## VSnS2Se2 (space group Pm, monoclinic)
PET-OMat-S (machine-learned potential) results
remark: doubtful: it includes the strain energy of another functional's geometry
enthalpy of formation: -0.46 eV per atom

## SnGe2STe2 (space group Cm, monoclinic)
PBE results
lattice parameter a: 7.671 Å
length of lattice vector b: 4.205 Å
c lattice constant: 10.30 Å
ρ: 5.516 g cm⁻³
mean nearest-neighbour (NN) spacing: 2.720 Å
angle β between the conventional lattice vectors a and c: 92.55 degrees

## 6R-PbI2 (space group R-3m), sheet, 2 layers
HSE06@PBE results
VBM depth below vacuum: 6.67 eV

## CuO (space group P42/mmc), (101) surface, 7.6 Å film
PBE results
surface energy γ: 0.81 J/m^2

## Ga2SeS (space group R3m), sheet, 1 layer
PBE+D3(BJ) results
remark: doubtful
conduction band minimum below the vacuum level: 3.97 eV

## TiTaCo6 (space group P4/mmm, tetragonal)
PBEsol results
lattice parameter a: 3.558 Å
c lattice constant: 7.101 Å
ρ: 10.76 g cm⁻³
mean nearest-neighbour (NN) spacing: 2.498 Å
average distance between Ta and its 12 nearest neighbours: 2.529 Å

## Ga2AsBi (space group R3m), neutral Ga interstitial, 28-atom cell
r2SCAN results
density of electronic states g(E) within roughly 0.4 eV on either side of the Fermi level: 0.125 states/eV per atom

## Sn2SSe (space group R-3m), (11-20) surface, 10.5 Å film
PBE results
workfunction: 4.21 eV

## Hf2ZrC3 (space group C2/m)
r2SCAN results
ρ: 10.59 g cm⁻³
mean nearest-neighbour (NN) spacing: 2.320 Å
lattice parameter a: 10.93 Å
length of lattice vector b: 3.296 Å
c lattice constant: 9.320 Å
angle β between the conventional lattice vectors a and c: 115.2 degrees

## InGaN2 (space group Pmn21), (100) surface, 6.8 Å film
PBE results
mean nearest-neighbour (NN) spacing: 1.958 Å
distance between the top and bottom atomic planes of the slab: 5.391 Å
minimum interatomic distance: 1.858 Å

## YIn3N4 (space group Cmmm, orthorhombic)
PBE results
bulk modulus B_0: 156 GPa

## YGa2N3 (space group P3m1, trigonal), neutral N self-interstitial (N_i), periodic cell with 24 atoms
r2SCAN results
calculated maximum gap around the Fermi energy: 0.497 eV
calculated electronic gap between occupied and empty levels: 0.497 eV

## ZrSnS4 (space group P2/m)
r2SCAN+D3(BJ) results
calculated energy band gap: 0.27 eV

## HfTiO4 (space group P21/m), (010) surface, 7.3 Å film
PBE+U results
remark: doubtful: the cells may differ in a second way, such as a distortion that only some of them made, so their differences needn't come from the stated change
conduction band minimum below the vacuum level: 3.72 eV

## GeI2 (space group R-3m, rhombohedral), freestanding sheet, thickness of 2 layers
rev-vdW-DF2 results
VBM depth below vacuum: 5.99 eV

## 2H-WSe2 (space group P63/mmc), neutral W vacancy, 24-atom cell
PBE results
remark: doubtful: the moment doesn't fit the electron count, so bands are partly filled on this k-mesh
net magnetic moment of the simulation cell (spin only): 0.761 μ_B
maximum local spin moment: 0.158 μ_B

## TiGeO4 (space group Cmmm, orthorhombic), neutral Ge vacancy (V_Ge), periodic cell with 24 atoms
PBEsol results
net magnetic moment of the simulation cell (spin only): 4.001 μ_B
maximum local spin moment: 0.824 μ_B

## MnCo2O6 (space group C2/m), sheet, 2 layers
PBE+D3(BJ) results
net spin moment: 0.49 μ_B/atom

## ZrTaC2 (space group P4/mmm, tetragonal)
optB88-vdW results
highest Γ-point phonon frequency of the simulation cell: 634.6 1/cm

## BiSbS2I2 (space group Pmn2_1, orthorhombic)
PBE+D3(BJ) results
enthalpy of formation: -0.60 eV per atom

## rhombohedral perovskite BiAlO3
HSE06@PBE results
calculated energy band gap: 4.20 eV

## WMoTe4 (space group Pmn2_1, orthorhombic), freestanding sheet, thickness of 2 layers
optB86b-vdW results
density of electronic states g(E) within roughly 0.2 eV on either side of the Fermi level: 0.231 states/eV per atom

## (110)-oriented Ru2FeSn surface (space group Fm-3m, cubic), 6.5 Å thick
r2SCAN results
remark: doubtful
workfunction: 4.51 eV

## (001)-oriented ReCoSi2 surface (space group P2_1, monoclinic), 4.7 Å thick
PBEsol results
density of electronic states g(E) within roughly 0.2 eV on either side of the Fermi level: 1.134 states/eV per atom